Calculated properties

| crystal | symmetry | case | functional | result | observed |
|---|---|---|---|---|---|
| wurtzite CdTe | - | relaxed from Cmc2_1 | r²SCAN | formation energy from the elements -0.56 eV/atom | CdTe (F-43m): formation enthalpy = -24 kcal/mol (300 K) |
| PbZrO3 | P4mm | -2.25% biaxial strain in the (001) plane, other dimensions held | GGA-PBE | strain energy 15.47 meV/atom; average in-plane normal stress (+ tensile, − compressive) -7.331 GPa | - |